{"formula": "polar orthorhombic (Pca21) Hf0.5Zr0.5O2 with La on 3.12% of the cation sites, Y on 3.12% of the cation sites and compensating vacancies on 1.56% of the O sites", "case": "stress-free, one quasi-random Hf15Zr15LaYO63 cell, uniform polarization reversal with oxygen crossing the cation planes, through Pbcm", "xc": "HSE06 on r2SCAN+rVV10 geometries", "computed band gap (at the transition state) [eV]": 4.9}